Calculated properties

Within r2SCAN on r2SCAN+rVV10 geometries, the adsorbed product of the step OH* + EtOH → OEt* + H2O on hydroxylated (001) surface of anatase TiO<sub>2</sub> with 4.7 terminal OH groups per nm² (adsorbed at a surface density of 0.78 × 10¹⁴ per cm²) (remark: the real surface's full reconstruction is left out; the product may have lower forms) is found to have a shift of the vacuum level by the adsorbate (relative to the adsorbate-free surface) of -0.22 eV.